DFT results

Calculations on Ba₃LaO₄ (I4/mmm) with SevenNet-l3i5 (machine-learned potential) yield a formation energy of -2.56 eV/atom.
With GGA-PBEsol, we obtain for ZrMoN₂ (P31m) a formation energy of -1.19 eV/atom.
Calculations on ordered AlP₀.₂As₀.₂Sb₀.₆ (R3m) with GGA-PBEsol yield a formation energy of -0.22 eV/atom.
With HSE, we obtain for Ti3Ga2O (P4132) a formation energy of -1.29 eV/atom.